Calculated properties

| formula | symmetry | case | functional | remark | result |
|---|---|---|---|---|---|
| RuAl | No. 221 | [111] compression with full transverse and shear relaxation | PBEsol | past the first instability in r2SCAN | compressive true stress σ_true at 24% compressive strain 237.7 GPa; compressive true stress σ_true at 26% compressive strain 285.3 GPa; compressive true stress σ_true at 28% compressive strain 343.8 GPa; compressive true stress σ_true at 30% compressive strain 415.1 GPa |
| SiO2 | No. 152 | α-quartz-type, [10-10] compressive loading, uniaxial stress conditions | PBEsol | - | compressive true stress σ_true at 12% compressive strain 10.6 GPa; compressive true stress σ_true at 14% compressive strain 13.0 GPa; compressive true stress σ_true at 16% compressive strain 15.7 GPa; compressive true stress σ_true at 18% compressive strain 18.6 GPa; compressive true stress σ_true at 20% compressive strain 21.5 GPa; compressive true stress σ_true at 22% compressive strain 23.6 GPa |
| LiTaO3 | No. 161 | LiNbO3-type crystal, [2-1-10] compressive loading, cell otherwise free to relax | PBEsol | - | compressive true stress σ_true at 0.8% compressive strain 1.60 GPa; compressive true stress σ_true at 2% compressive strain 4.03 GPa; compressive true stress σ_true at 4% compressive strain 8.09 GPa; compressive true stress σ_true at 6% compressive strain 11.9 GPa; compressive true stress σ_true at 8% compressive strain 15.6 GPa; compressive true stress σ_true at 10% compressive strain 19.0 GPa |
| NiSi | No. 62 | isostructural with MnP, b axis shortest and c longest, compressed in the [100] direction and otherwise free to deform | PBEsol | not well converged with the k-mesh, so an early peak may not be real | compressive true stress σ_true at 0.8% compressive strain 1.43 GPa; compressive true stress σ_true at 2% compressive strain 3.49 GPa; compressive true stress σ_true at 4% compressive strain 7.30 GPa; compressive true stress σ_true at 6% compressive strain 12.8 GPa; compressive true stress σ_true at 8% compressive strain 18.6 GPa; compressive true stress σ_true at 10% compressive strain 24.0 GPa |
| GaN | No. 186 | wurtzite, uniaxial compression along [10-10], all other stress components relaxed | PBEsol | - | compressive true stress σ_true at 12% compressive strain 30.5 GPa; compressive true stress σ_true at 14% compressive strain 33.2 GPa; compressive true stress σ_true at 16% compressive strain 34.6 GPa; compressive true stress σ_true at 18% compressive strain 34.1 GPa; compressive true stress σ_true at 20% compressive strain 29.4 GPa |
| LiNbO3 | R3c | LiNbO3-type structure, in compression along [0001], other stresses relaxed | PBEsol | past the first instability in r2SCAN | compressive true stress σ_true at 28.5% compressive strain 51.9 GPa; compressive true stress σ_true at 29% compressive strain 52.6 GPa; compressive true stress σ_true at 29.5% compressive strain 53.2 GPa; compressive true stress σ_true at 30% compressive strain 54.4 GPa |
| CoSi2 | No. 225 | cubic fluorite, compressed along [111] with the remaining strain components free to relax | RPBE | past the first instability in r2SCAN | compressive true stress σ_true at 8% compressive strain 22.7 GPa; compressive true stress σ_true at 10% compressive strain 29.4 GPa; compressive true stress σ_true at 12% compressive strain 37.0 GPa; compressive true stress σ_true at 14% compressive strain 45.5 GPa; compressive true stress σ_true at 16% compressive strain 51.2 GPa; compressive true stress σ_true at 18% compressive strain 53.5 GPa |
| InP | F-43m | in compression along [110], other stresses relaxed | r2SCAN | - | compressive true stress σ_true at 12% compressive strain 14.0 GPa |
| W | No. 229 | [111] compression with full transverse and shear relaxation | RPBE | past the first instability in r2SCAN | compressive true stress σ_true at 18% compressive strain 161.0 GPa; compressive true stress σ_true at 20% compressive strain 193.3 GPa; compressive true stress σ_true at 22% compressive strain 233.6 GPa; compressive true stress σ_true at 24% compressive strain 285.2 GPa; compressive true stress σ_true at 26% compressive strain 348.5 GPa; compressive true stress σ_true at 28% compressive strain 422.6 GPa |
| Ta | No. 229 | [111] compression with full transverse and shear relaxation | r2SCAN | past the first instability in r2SCAN | compressive true stress σ_true at 10% compressive strain 22.5 GPa; compressive true stress σ_true at 12% compressive strain 32.3 GPa; compressive true stress σ_true at 14% compressive strain 45.5 GPa; compressive true stress σ_true at 16% compressive strain 62.0 GPa; compressive true stress σ_true at 18% compressive strain 82.0 GPa; compressive true stress σ_true at 20% compressive strain 107.4 GPa |
| TiN | Fm-3m | in compression along [110], other stresses relaxed | r2SCAN | past the first instability in r2SCAN | compressive true stress σ_true at 20% compressive strain 127.4 GPa; compressive true stress σ_true at 22% compressive strain 135.2 GPa; compressive true stress σ_true at 23% compressive strain 136.6 GPa; compressive true stress σ_true at 23.5% compressive strain 137.4 GPa; compressive true stress σ_true at 24% compressive strain 136.8 GPa; compressive true stress σ_true at 25.1% compressive strain 139.8 GPa |
| GaAs | F-43m | in compression along [111], other stresses relaxed | r2SCAN | - | compressive true stress σ_true at 12% compressive strain 17.4 GPa; compressive true stress σ_true at 14% compressive strain 19.5 GPa; compressive true stress σ_true at 16% compressive strain 21.9 GPa; compressive true stress σ_true at 18% compressive strain 23.7 GPa |
| Cu | Fm-3m | in compression along [111], other stresses relaxed | PBEsol | past the first instability in r2SCAN | compressive true stress σ_true at 14% compressive strain 30.1 GPa; compressive true stress σ_true at 16% compressive strain 31.0 GPa; compressive true stress σ_true at 18% compressive strain 30.8 GPa; compressive true stress σ_true at 20% compressive strain 28.5 GPa |
| SiC | P63mc | 4H polytype, in compression along [0001], other stresses relaxed | RPBE | - | compressive true stress σ_true at 0.8% compressive strain 4.16 GPa; compressive true stress σ_true at 2% compressive strain 10.6 GPa; compressive true stress σ_true at 4% compressive strain 21.7 GPa; compressive true stress σ_true at 6% compressive strain 33.1 GPa; compressive true stress σ_true at 8% compressive strain 44.7 GPa; compressive true stress σ_true at 10% compressive strain 56.2 GPa |
| Co | No. 194 | [0001] compression with full transverse and shear relaxation | r2SCAN | - | compressive true stress σ_true at 0.8% compressive strain 2.94 GPa; compressive true stress σ_true at 2% compressive strain 7.63 GPa; compressive true stress σ_true at 4% compressive strain 16.3 GPa; compressive true stress σ_true at 6% compressive strain 25.4 GPa; compressive true stress σ_true at 8% compressive strain 33.6 GPa; compressive true stress σ_true at 10% compressive strain 39.2 GPa |
| Ru | No. 194 | [2-1-10] compression with full transverse and shear relaxation | PBEsol | - | compressive true stress σ_true at 12% compressive strain 101.4 GPa |
| Mo | Im-3m | in compression along [111], other stresses relaxed | r2SCAN | - | compressive true stress σ_true at 0.8% compressive strain 2.21 GPa; compressive true stress σ_true at 2% compressive strain 5.99 GPa; compressive true stress σ_true at 4% compressive strain 13.4 GPa; compressive true stress σ_true at 6% compressive strain 22.1 GPa; compressive true stress σ_true at 8% compressive strain 32.3 GPa; compressive true stress σ_true at 10% compressive strain 44.5 GPa |
| MoSi2 | No. 139 | C11b-type, [001] compression, transverse and shear stresses relaxed | r2SCAN | - | compressive true stress σ_true at 0.8% compressive strain 4.19 GPa; compressive true stress σ_true at 2% compressive strain 11.0 GPa; compressive true stress σ_true at 4% compressive strain 23.9 GPa; compressive true stress σ_true at 6% compressive strain 38.8 GPa; compressive true stress σ_true at 8% compressive strain 56.0 GPa; compressive true stress σ_true at 10% compressive strain 73.8 GPa |
| HfO2 | No. 14 | monoclinic baddeleyite, a < b < c, β = 100°, under uniaxial compressive stress along [100] | r2SCAN | - | compressive true stress σ_true at 0.8% compressive strain 1.92 GPa; compressive true stress σ_true at 2% compressive strain 4.67 GPa; compressive true stress σ_true at 4% compressive strain 8.87 GPa; compressive true stress σ_true at 6% compressive strain 12.4 GPa; compressive true stress σ_true at 8% compressive strain 15.4 GPa; compressive true stress σ_true at 10% compressive strain 17.0 GPa |
| Si3N4 | No. 176 | β-Si3N4-type phase, compressive loading in the [2-1-10] direction, remaining stresses relaxed to zero | r2SCAN | the structure may change to another form before the highest stress | compressive true stress σ_true at 18.5% compressive strain 44.9 GPa; compressive true stress σ_true at 19% compressive strain 45.4 GPa; compressive true stress σ_true at 20% compressive strain 47.1 GPa; compressive true stress σ_true at 22% compressive strain 50.1 GPa; compressive true stress σ_true at 24% compressive strain 52.8 GPa; compressive true stress σ_true at 25% compressive strain 54.3 GPa |
| Ge | No. 227 | [110] compression with full transverse and shear relaxation | PBEsol | - | compressive true stress σ_true at 0.8% compressive strain 1.00 GPa; compressive true stress σ_true at 2% compressive strain 2.56 GPa; compressive true stress σ_true at 4% compressive strain 5.40 GPa; compressive true stress σ_true at 6% compressive strain 8.46 GPa; compressive true stress σ_true at 8% compressive strain 11.6 GPa; compressive true stress σ_true at 10% compressive strain 14.4 GPa |
| Ga2O3 | C2/m | β-gallia-type structure, axes b < c < a, β = 104°, in compression along [010], other stresses relaxed | RPBE | past the first instability in r2SCAN | compressive true stress σ_true at 12% compressive strain 39.2 GPa; compressive true stress σ_true at 14% compressive strain 48.1 GPa; compressive true stress σ_true at 14.4% compressive strain 49.0 GPa |
| NiAl | No. 221 | [111] compression with full transverse and shear relaxation | PBEsol | past the first instability in r2SCAN | compressive true stress σ_true at 12% compressive strain 65.8 GPa; compressive true stress σ_true at 14% compressive strain 84.6 GPa; compressive true stress σ_true at 16% compressive strain 106.2 GPa; compressive true stress σ_true at 18% compressive strain 131.1 GPa; compressive true stress σ_true at 20% compressive strain 159.9 GPa; compressive true stress σ_true at 22% compressive strain 193.3 GPa |